DFT results

| compound | system | theory | remark | initial-state Bader charge of Ru (no core hole) [e] | atoms-in-molecules (AIM) charge on Ru with the core vacancy present and its charge counted [e] |
|---|---|---|---|---|---|
| clean Ru(0001) surface | surface Ru atom (bonded to 9 Ru, and to N of the adsorbate; 0.1 Å above the adsorbate-free surface's top heavy atom) beside reacted N2O (split into N2 (on Ru) and O (on Ru)), coverage 0.99 per nm² | r²SCAN on r²SCAN+rVV10 geometries | other products may be lower | 0.12 | -0.16 |
| pristine RuAl (110) facet | surface Ru atom (bonded to H, 6 Al and 4 Ru, and to C and Zn of the adsorbate; 0.2 Å above the adsorbate-free surface's top heavy atom; one of 2 alike) beside intact adsorbed ZnEt2, coverage 1.00 per nm² | r²SCAN on r²SCAN+rVV10 geometries | at best metastable, as a reacted form is lower | -1.46 | -1.33 |